First-principles data

[r2SCAN+rVV10] ReMn3Ca2O16 (Cm): theoretical electronic band gap = 1.98 eV
[r²SCAN] Co3NiCu3 (I4mm), (100) surface, 5.0 Å film: theoretical electronic band gap = 0.00 eV
[SCAN] Ba4O3 (P-43m): theoretical electronic band gap = 0.34 eV
[HSE] MoZrN2 (P31m): theoretical electronic band gap = 0.32 eV
[HISS] Al2CuCoRu2 (P4/mmm): theoretical electronic band gap = 0.00 eV
[MS0] CrMoV2 (Fm-3m): theoretical electronic band gap = 0.00 eV
[HSE] Mg2Ag3In (P-3m1): theoretical electronic band gap = 0.00 eV
[SOGGA] Ac2MgO4 (I4/mmm): theoretical electronic band gap = 2.34 eV